We ran PBEsol on 4 µm of 4H-SiC, doped to 2e15 cm⁻³ and found that its energy above the binaries is 0.0 meV per atom. We ran PBEsol on a 5-µm-thick 2H-AlN drift layer doped to 3 × 10¹⁶ cm⁻³ and found that its energy above the binaries is 0.0 meV per atom. When 40 µm of 2H-GaN, doped to 2e15 cm⁻³ is calculated with PBEsol, the energy above the binaries is 0.0 meV per atom.